ordered Na0.75Li0.25H [Pm-3m, No. 221] | GW (G0W0@PBE) | computed band gap E_g: 5.59 eV